Computed values

The initial uptake of Mo(C6H6)2 with no inhibitor on bare (001)-oriented C54 TiSi2 compared to amorphous SiO2 having 4.1 OH sites per square nanometer (precursor at 10 Pa) was studied in transition-state theory on r2SCAN+rVV10 (no better than guessing on published processes) (remark: this method missed its lab check on sticking probabilities; first steps on ideal surfaces, not a film's selectivity; one patch of a glass that a learned potential made; the limits are for a further step that takes 1 s or no time; the slab has a lower form; this approach missed its lab check on selectivity; uptake on SiO2 may be too low; uptake on TiSi2(001) may be too low), where its lower-bound estimate of the decadic logarithm of the uptake-rate ratio of TiSi2(001) to SiO2 at 150 °C equals -7.1, its lower-bound estimate of the decadic logarithm of the uptake-rate ratio of TiSi2(001) to SiO2 at 250 °C equals -5.5, its lower-bound estimate of the decadic logarithm of the uptake-rate ratio of TiSi2(001) to SiO2 at 350 °C equals -4.4, its upper limit of the common logarithm of the ratio of the uptake rate on the (001) surface of TiSi2 to that on SiO2 at 150 °C equals -4.1, its upper limit of the common logarithm of the ratio of the uptake rate on the (001) surface of TiSi2 to that on SiO2 at 250 °C equals -0.5 and its upper limit of the common logarithm of the ratio of the uptake rate on the (001) surface of TiSi2 to that on SiO2 at 350 °C equals 2.0.